Computed values

amorphous ternary oxide containing indium and gallium in a mole ratio of 1 to 2, In atom (bonded to 5 O; 3.93 Å from the defect) at an O vacancy (charge +2; the missing O was bonded to 1 In and 2 Ga; nearest metals Ga at 2.1 Å, In at 2.1 Å, Ga at 2.2 Å, Ga at 2.6 Å and Ga at 3.4 Å) by LAK on r2SCAN geometries (remark: such values missed their lab check, which had only other elements; a learned potential made the glass) → quadrupole coupling C_Q of ¹¹⁵In -229 MHz
solution-phase oxidation by ClO⁻ of the Si–Si linkage in SiH(OH)2–SiH3 (a cluster mimicking silicon, with water as solvent), multistep oxidation in 1 M etchant with 3 extra explicit solvent waters by LC-ωPBE-D3(BJ)/SMD//B3LYP-D4 (remark: this method missed its lab check; the change with temperature is unreliable; only the oxidant's O transfer was searched, and its Cl transfer may be much faster) → log10 of the Eyring rate per bond in s⁻¹ (80 °C, 1 mol/L of etchant) 2.7